## ZrPtS4 in C2/m, +1.5% biaxial strain in the (100) plane
optB88-vdW results
volume per atom: 21.3 Å3/atom

## Au4Pb2P3Sb in Cm, -1% uniaxial strain along [100]
GGA-PBE results
electronic DOS in a window of about ±0.2 eV centered on the Fermi energy: 0.342 states/eV per atom

## BaCaTi$_{2}$O$_{6}$ in Amm2
GGA-PBEsol results
m$_{h}$* (harmonic average over directions): 1.304 m_0

## cubic perovskite KPbCl$_{3}$
r²SCAN results
ΔE$_{f}$: -1.63 eV per atom